First-principles data

PBE0-D3(BJ)//ωB97X-D3(BJ) run on the gas-phase abstraction Pt(CH3)2(CO)2 + H → Pt(CH2)(CH3)(CO)2 + H2 (remark: the same calculation in ωB97M-V missed its lab check on activation energies) finished: enthalpy of the doublet transition state relative to the separated reactants at 298 K = 15.8 kJ/mol
PBEsol run on amorphous SiO2 surface model (OH coverage = 4.1 nm⁻²), band of the antisymmetric C-H stretch of CH3 bonded to N (the lower in wavenumber of 2 such; 4 modes per cell) at the reacting site before the step O-H* + O-Hf(C5H5)(NMe2)2* → (O)2Hf(C5H5)(NMe2)* + HNMe2 (earlier: HfCp(NMe2)3 binds at O-H and loses NMe2 as HNMe2), in-plane cell area of 1.5 nm² (remark: not checked against measurements; one small patch, and a learned potential made the glass; rough, from few k-points) finished: infrared intensity per cell, sum of the two in-plane polarizations = 140 km/mol